DFT results

| crystal | system | theory | remark | result |
|---|---|---|---|---|
| 2×1-reconstructed Si(100) slab with both atoms of every dimer singly Cl-terminated | Si atom (in H2ISi; bonded to 2 H and I, and to Cl of the surface) of reacted SiH2I2 (split into ClH2ISi (with Cl from the slab, with no bond to the surface) and I (on Si)), adsorbed at a surface density of 0.85 × 10¹⁴ per cm² | r²SCAN ΔSCF on r²SCAN+rVV10 geometries | its lab check passed, but had no case like this; other products may be lower | Si 2p3/2 core-level binding energy (CLBE, from the surface's pre-adsorption vacuum level, aligned to one measured peak) 107.57 eV; XPS chemical shift of Si 2p3/2 from the substrate component 2.65 eV; Si 2p3/2 initial-state shift vs. the substrate line 0.78 eV; Si 2p3/2 final-state shift vs. the substrate line 1.87 eV |
| CoSi2(111) (bare, Si-Co-Si termination) | surface Si atom (bonded to 3 Co and 3 Si, and to Cl of the adsorbate; 0.1 Å below the adsorbate-free surface's top heavy atom) beside reacted Cl2 (split into 2 × Cl (on Co and Si)), adsorbed at a surface density of 0.91 × 10¹⁴ per cm² | PBEsol ΔSCF on r²SCAN+rVV10 geometries | its lab check passed, but had no case like this; other products may be lower | BE(Si 2p3/2) relative to the Fermi edge with single-line experimental calibration 99.75 eV; XPS chemical shift of Si 2p3/2 from the substrate component 0.18 eV |
| dried amorphous SiO2, with strained, exposed Si and 1.4 free OH per nm² | surface Si atom (bonded to 3 O, and to O of the adsorbate; 1.2 Å below the adsorbate-free surface's top heavy atom) beside reacted Hf(OMe)4 (split into C3H9HfO3 (on O and Si) and CH3O (on Si)), coverage 0.69 per nm² | HSE06 ΔSCF on r²SCAN+rVV10 geometries | its lab check passed, but had no case like this; one small patch, and a learned potential made the glass; the surface is metastable, as it has a lower form; other products may be lower | Si 2p3/2 core-level binding energy (CLBE, from the surface's pre-adsorption vacuum level, aligned to one measured peak) 107.89 eV; XPS chemical shift of Si 2p3/2 from the substrate component -0.96 eV |
| bare (010) surface of NiSi (space group Pnma, b < a and b < c) | Si atom (bonded to 3 C and N) of intact adsorbed SiMe3(NMe2), adsorbed at a surface density of 0.89 × 10¹⁴ per cm² | r²SCAN ΔSCF on r²SCAN+rVV10 geometries | its lab check passed, but had no case like this; the thin slab distorts; the surface is metastable, as it has a lower form; the hole is probably overscreened in this small cell | BE(Si 2p3/2) relative to the Fermi edge with single-line experimental calibration 101.76 eV; XPS chemical shift of Si 2p3/2 from the substrate component 2.20 eV; Si 2p3/2 final-state shift vs. the substrate line 1.76 eV |